{"formula": "gaseous SeH(tBu)", "case": "name: (tert-butyl)hydridoselenium", "xc": "binary-encounter-Bethe (BEB) theory on Hartree-Fock orbitals with an ωB97M-V threshold", "remark": "not checked against measurements", "σ_max (total electron-impact ionization) [Å²]": 15.2, "electron kinetic energy at the ionisation cross-section peak (E_peak) [eV]": 69}